Simulation summary

| compound | symmetry | case | theory | result |
|---|---|---|---|---|
| HfTa3WC5 | Imm2 | - | DFT-PBE | density of states within about 0.4 eV of the Fermi level 0.320 states/eV per atom |
| Bi₂Ni | C2/m | (001)-oriented surface, 21.8 Å film | DFT (LDA) | work function 4.19 eV |